r2SCAN with spin–orbit coupling run on Li3AsO4 in Pmn21, holes finished: thermopower at 300 K for a doping level of 1e+18 cm⁻³ = 696 μV/K, thermopower at 300 K for a doping level of 1e+19 cm⁻³ = 499 μV/K, thermopower at 300 K for a doping level of 1e+20 cm⁻³ = 308 μV/K, thermopower at 300 K for a doping level of 1e+21 cm⁻³ = 153 μV/K